| crystal | space group | system | method | remark | top zone-centre optical mode [cm-1] |
|---|---|---|---|---|---|
| Cu2Al3 | P-3m1, No. 164 | +2.4% [11-20]/[0001] shear strain | PBEsol | without LO-TO splitting | 356 |
| AlBP2 | P-4m2, No. 115 | 8 GPa | PET-MAD-S 1.6 (machine-learned potential) | without LO-TO splitting | 727 |
| Ta4NbW | C2/m, No. 12 | biaxially strained by +1.6% in the (010) plane | PBEsol | without LO-TO splitting | 202 |
| Si7Ge9 | P3m1, No. 156 | +1.6% uniaxial strain parallel to [0001] | Tersoff (force field) | without LO-TO splitting | 498 |
| AlPOTeSe2 | P1 | - | r²SCAN | without LO-TO splitting | 958 |
| In4AlPAs4 | R3m, No. 160 | -2% uniaxial strain parallel to [11-20] | HSE06 | without LO-TO splitting | 367 |
| Fr2RbH3 | I4/mmm | -1% biaxial strain in the (100) plane | PBEsol | without LO-TO splitting | 647 |
| Pb2ZnS3 | Cmcm, No. 63 | - | PBEsol | without LO-TO splitting | 319 |
| In4PBiSb2 | R3m, No. 160 | - | PBEsol | without LO-TO splitting | 289 |
| InAl3Sb4 | R3m, No. 160 | - | r²SCAN | without LO-TO splitting | 326 |
| Pb2IrO3 | Immm, No. 71 | - | r²SCAN | without LO-TO splitting | 754 |
| AlGa3P3Sb | P3m1 | - | PET-MAD-S 1.6 (machine-learned potential) | without LO-TO splitting | 443 |